First-principles data

tetragonal Pb3Sn2SeTe4 (100) surface (I4/mmm, tetragonal), 8.9 Å film / r2SCAN+rVV10 (remark: doubtful: it includes the strain energy of another functional's geometry) / E_surf: 0.37 J/m2
tetragonal Ru2ZnO6 (101) surface (P4_2/mnm, tetragonal), 8.1 Å film / MACE-MPA-0 (machine-learned potential) / E_surf: 0.83 J/m2
2H-ScCuO2 (P63/mmc), V substituting for Cu, 12.5% V / r²SCAN / M_tot per cell: 2.1 μB / maximum spin magnetic moment on a single atom: 1.547 μB
Ti5Ir6Zn (Immm), (001) surface, 12.3 Å film / HSE06 (remark: doubtful: it includes the strain energy of another functional's geometry) / E_surf: 2.72 J/m2